At the r2SCAN level, Mg substituting for Si at the tetragonal WSi₂(110)/Ti-terminated TiN(111) coincidence interface (solute coverage 1 atom per 0.71 nm², 4:9 coincidence cell, 0.2° rotation, TiN strained 1.2% and 0.4%) (remark: not checked against measurements; an idealized interface, with no sites tried inside the TiN) shows an impurity segregation energy at the most favourable site with respect to a substitutional lattice site in bulk WSi₂ (negative = exothermic) of 0.13 eV. According to RPBE, Co substitution for Si at the (112)[1-10] symmetric tilt GB in C11b-type WSi₂ (solute concentration at the boundary of 1 atom/0.82 nm²) (remark: not checked against measurements; the solute relaxes over 1 Å off that site) has an impurity segregation energy at the most favourable site with respect to a substitutional lattice site in bulk WSi₂ (negative = exothermic) of -1.16 eV.